Q: What does DFT (r2SCAN) give for AlTi2O5 in Cmcm?
A: The formation energy is -3.25 eV atom⁻¹.

Task: estimate the r²SCAN+rVV10 result for the copper platinum chloride Cu2PtCl6 in No. 148.
Answer: formation energy -0.71 eV atom⁻¹

Q: What does r²SCAN+U give for a disordered solid solution of GdTixAl1−xO3 (x = 0.375) in No. 62?
A: The formation energy is -3.60 eV atom⁻¹.

Task: estimate the DFT (r2SCAN) result for SrV4O8 in C2/m.
Answer: formation energy -2.74 eV atom⁻¹